Computed values

Q: What does r2SCAN + T-matrix and Boltzmann transport give for S on the O site in cassiterite (SnO2) (charge q = 0, n_def = 1×10²⁰ cm⁻³) (remark: this method missed its lab check)?
A: The avg. phonon-defect scattering rate (ΔIFC only, f = 1.5 THz) is 0.76 ns⁻¹, the avg. phonon-defect scattering rate (ΔIFC only, f = 2 THz) is 3.2 ns⁻¹, the avg. phonon-defect scattering rate (ΔIFC only, f = 3 THz) is 59 ns⁻¹, the avg. phonon-defect scattering rate (ΔIFC only, f = 4 THz) is 56 ns⁻¹, the avg. phonon-defect scattering rate (ΔIFC only, f = 6 THz) is 64 ns⁻¹ and the avg. phonon-defect scattering rate (ΔIFC only, f = 8 THz) is 81 ns⁻¹.

Q: What does r2SCAN + T-matrix and Boltzmann transport give for Mo on In's site in zinc-blende InAs (F-43m) (charge +1, 2 unpaired electrons, no free-carrier scattering, 1e20 defects/cm³) (remark: this method missed its lab check on dopants that give free carriers; the defect's scattering is probably a little low; leaves out scattering by the defect's spin or reorientation; the host's gap nearly or wholly closes in this functional)?
A: The avg. phonon-defect scattering rate (ΔIFC only, f = 0.5 THz) is 0.031 ns⁻¹, the avg. phonon-defect scattering rate (ΔIFC only, f = 1 THz) is 1.4 ns⁻¹, the avg. phonon-defect scattering rate (ΔIFC only, f = 1.5 THz) is 17 ns⁻¹ and the avg. phonon-defect scattering rate (ΔIFC only, f = 2 THz) is 49 ns⁻¹.